Simulation summary

Ti4RuNi3 in P4/mmm by r2SCAN -> density of states within about 0.4 eV of the Fermi level 1.143 states/eV per atom
Cu₃Ga₈Ge₄ in C2 by PET-OMat-S (machine-learned potential) -> volume 17.7 Å³/atom
ZrTi₂NiSi₄ in Pm, vanadium atom occupying a zirconium lattice site, 1/4 substitution by PBEsol -> substitution energy 1.10 eV
Ti₄AgAl₅ (1 1 0) surface in P4/mmm, d_slab = 6.0 Å by HSE06 -> density of states within about 0.2 eV of the Fermi level 0.777 states/eV per atom